Computed values

We ran r2SCAN on LaTiTa$_3$O$_{11}$ (C2, no. 5) and found that its atomization energy per atom with SOC is 7.21 eV per atom. We ran r²SCAN+rVV10 on C$_9$H$_{21}$Cl$_2$N$_3$OPt (P-1, no. 2) and found that its atomization energy per atom with SOC is 4.19 eV per atom. When NaCuPtO$_4$ (Imma, no. 74) is calculated with r2SCAN, the atomization energy per atom with SOC is 4.03 eV per atom. We ran r2SCAN on RbTaWO$_6$ (Ima2, no. 46) and found that its atomization energy per atom with SOC is 6.35 eV per atom. When Mg2ScTaN4 (P2/m) is calculated with r2SCAN, the atomization energy per atom with SOC is 5.77 eV per atom. We ran r2SCAN on Rb2W2O7 (P21/c) and found that its atomization energy per atom with SOC is 5.70 eV per atom. When K$_2$WO$_2$F$_4$ (C2/m, no. 12) is calculated with r2SCAN, the atomization energy per atom with SOC is 4.80 eV per atom. When Mg$_2$PtO$_4$ (Imma, no. 74) is calculated with r2SCAN, the atomization energy per atom with SOC is 4.86 eV per atom. We ran r2SCAN on θ-TaN and found that its atomization energy per atom with SOC is 7.48 eV per atom. Experimentally, TaN (hexagonal, P-62m) has a cohesive energy of 7.8 eV per atom (atomization enthalpy at 298 K, thermochemical cycle). When Y$_2$HfO$_5$ (C2/c, no. 15) is calculated with r2SCAN, the atomization energy per atom with SOC is 7.36 eV per atom. When NaLaOsH6 (F-43m) is calculated with r2SCAN, the atomization energy per atom with SOC is 3.56 eV per atom. We ran r2SCAN on Ca2Al2Hf2O9 (Pbcn) and found that its atomization energy per atom with SOC is 6.81 eV per atom. We ran r2SCAN on NaOs2F11 (I4/mcm) and found that its atomization energy per atom with SOC is 4.03 eV per atom. When C18H12N2O2Pt (P21/c) is calculated with r²SCAN+rVV10, the atomization energy per atom with SOC is 5.44 eV per atom. When ZnPtF$_6$ (P-31c, no. 163) is calculated with r2SCAN, the atomization energy per atom with SOC is 3.46 eV per atom. We ran r2SCAN on PtRuO4 (Cmmm) and found that its atomization energy per atom with SOC is 4.71 eV per atom. We ran r2SCAN on K$_2$PtH$_4$ (P4$_2$/mnm, no. 136) and found that its atomization energy per atom with SOC is 2.80 eV per atom. When Rb4OsN3 (P-1) is calculated with r²SCAN+rVV10, the atomization energy per atom with SOC is 3.42 eV per atom. When CaPtH3 (C2/c) is calculated with r2SCAN, the atomization energy per atom with SOC is 3.49 eV per atom. We ran r2SCAN on Sc$_5$Pt$_3$ (P4/ncc, no. 130) and found that its atomization energy per atom with SOC is 5.52 eV per atom. We ran r2SCAN on Na$_2$LiIrH$_6$ (P-3m1, no. 164) and found that its atomization energy per atom with SOC is 2.91 eV per atom. When Pt(PO4)(OH) (P-1) is calculated with r2SCAN, the atomization energy per atom with SOC is 4.59 eV per atom. We ran r²SCAN+rVV10 on RbPt2S3 (P-3m1) and found that its atomization energy per atom with SOC is 4.30 eV per atom. When LaTa$_2$O$_5$N (P1, no. 1) is calculated with r2SCAN, the atomization energy per atom with SOC is 7.24 eV per atom. We ran r2SCAN on CaTaNbO6 (P-31c) and found that its atomization energy per atom with SOC is 6.83 eV per atom. We ran r2SCAN on Rb$_2$PtF$_4$ (P4/mmm, no. 123) and found that its atomization energy per atom with SOC is 3.76 eV per atom. We ran r²SCAN+rVV10 on Ta$_2$O$_5$ (C2/m, no. 12) and found that its atomization energy per atom with SOC is 7.38 eV per atom. In the lab, Ta2O5 (rhombic) shows a cohesive energy of 7.1745 eV per atom (0 K). When La6RhPt2 (P21/c) is calculated with r2SCAN, the atomization energy per atom with SOC is 5.07 eV per atom. When PtScTaO$_6$ (P4$_2$nm, no. 102) is calculated with r2SCAN, the atomization energy per atom with SOC is 6.23 eV per atom. We ran r2SCAN on RbKPtC$_2$ (P3m1, no. 156) and found that its atomization energy per atom with SOC is 4.54 eV per atom. When RbTaSiS$_5$ (P-1, no. 2) is calculated with r²SCAN+rVV10, the atomization energy per atom with SOC is 4.74 eV per atom. When YPtF$_7$ (P2$_1$/c, no. 14) is calculated with r2SCAN, the atomization energy per atom with SOC is 4.58 eV per atom.